Q: What does PBE give for a (100)-oriented surface of Ni2AlSb (Pmn2_1, No. 31) (7.7 Å film)?
A: The electron work function is 4.49 eV.

Q: What does PW91 give for a (11-20)-oriented surface of Cd5SSe2Te2 (R3m, No. 160) (8.9 Å film) (remark: doubtful: it includes the strain energy of another functional's geometry)?
A: The surface energy per unit area is 0.24 J/m^2.

Q: What does PBEsol give for ordered Ba0.1Sr0.1Ca0.8 (P4/m, No. 83)?
A: The a-axis length is 8.772 Å, the c-axis length is 5.621 Å, the crystallographic density Dx is 2.094 g/cc, the average nearest-neighbor distance is 3.861 Å and the separation of the closest pair of atoms is 3.838 Å.

Task: estimate the MACE-MPA-0 (machine-learned potential) result for BaSrHf2O6 (I-42m, No. 121).
Answer: formation energy per atom -3.53 eV per atom

Task: estimate the MACE-MPA-0 (machine-learned potential) result for a neutral molybdenum vacancy (V_Mo) (site 1 of 3) in TaWMo3P5 (P3m1, No. 156) (30-atom cell, from the pure elements).
Answer: formation enthalpy 1.81 eV

Q: What does PBE give for a (100)-oriented surface of Si2CN4 (Aea2, No. 41) (13.8 Å film)?
A: The conduction band minimum below the vacuum level is 2.83 eV.

Task: estimate the PET-OMat-S (machine-learned potential) result for NaAu (Pm-3m).
Answer: average volume per atom 22.0 Å³ per atom

Q: What does LDA give for a sheet of BiSbSe2Te (R3m) (2 layers)?
A: The conduction band minimum below the vacuum level is 5.08 eV.

Q: What does HSE06@PBE give for a (0001)-oriented surface of β-Ge3N4 (4.7 Å film)?
A: The conduction band minimum below the vacuum level is 5.67 eV.

Task: estimate the vdW-DF-cx result for WVC (P3m1, No. 156).
Answer: average volume per atom 11.5 Å³ per atom

Task: estimate the GFN1-xTB (tight binding) result for Ti7NbC4 (R3m, No. 160).
Answer: C44 88.85 GPa

Task: estimate the SevenNet-0 (machine-learned potential) result for Mg substituting for Sc in ScZnAlO4 (R3m) (1 in 4).
Answer: substitution energy E_sub 3.75 eV

Task: estimate the PBE result for a (111)-oriented surface of Co3Cu (Pm-3m, No. 221) (6.1 Å film).
Answer: surface energy per unit area 1.81 J/m^2

Q: What does PBE give for the (010) surface of NaLiS2 (C2/m) (4.6 Å film) (remark: doubtful: it includes the strain energy of another functional's geometry)?
A: The surface energy per unit area is 0.31 J/m^2.

Q: What does r2SCAN give for nickel at a substitutional site (Ni_Co) in beta-Co (12.5% Ni)?
A: The near-Fermi-level density of states (DOS, window half-width ≈ 0.4 eV) is 0.840 states/eV per atom, the spin polarisation near the Fermi level is -72.13 %, the net magnetic moment of the simulation cell (spin only) is 13.44 Bohr magnetons and the maximum spin magnetic moment on a single atom is 1.944 Bohr magnetons.

Q: What does PET-OMat-S (machine-learned potential) give for the (100) surface of orthorhombic MgGeN2 (Pna21) (5.5 Å film)?
A: The surface energy per unit area is 1.47 J/m^2.

Task: estimate the HSE06 result for a (110)-oriented surface of PbSn4Te5 (I4/mmm, No. 139) (6.4 Å film).
Answer: ionization energy 4.29 eV

Q: What does LDA give for neutral antisite silicon on the tin sublattice (Si_Sn) (site 3 of 3) in ordered Si0.5Sn0.5 (Imm2, No. 44) (30-atom cell)?
A: The average outward relaxation of the first-neighbor shell around the defect is -0.181 Å and the displacement d_max of the most displaced host atom is 0.195 Å.

Task: estimate the HSE06@PBE result for a nanosheet of ordered Hf0.75Zr0.25Se2 (P-3m1, No. 164) (2 layers).
Answer: conduction band minimum below the vacuum level 4.74 eV

Task: estimate the PBE result for a (010)-oriented surface of Ta2O5 (Cmmm, No. 65) (6.6 Å film).
Answer: average nearest-neighbor distance 1.939 Å, geometric slab thickness excluding atomic radii 4.552 Å and separation of the closest pair of atoms 1.892 Å

Q: What does PBEsol give for SnPb2SiO8 (P2, No. 3)?
A: The crystallographic density Dx is 8.170 g/cc, the average nearest-neighbor distance is 1.917 Å, the a-axis length is 4.752 Å, the lattice constant b is 5.738 Å, the c-axis length is 5.151 Å and the angle β between the conventional lattice vectors a and c is 94.08 deg.

Q: What does MACE-MPA-0 (machine-learned potential) give for D023 HfAl3 (I4/mmm)?
A: The average volume per atom is 16.9 Å³ per atom.

Q: What does BLYP give for a (010)-oriented surface of Ta3Mo2 (Fmmm, No. 69) (6.9 Å film)?
A: The near-Fermi-level density of states (DOS, window half-width ≈ 0.2 eV) is 1.135 states/eV per atom.

Task: estimate the PBEsol result for AuGe2 (Fm-3m, No. 225).
Answer: near-Fermi-level density of states (DOS, window half-width ≈ 0.2 eV) 0.517 states/eV per atom and avg. Fermi velocity vF 8.649 10⁵ m/s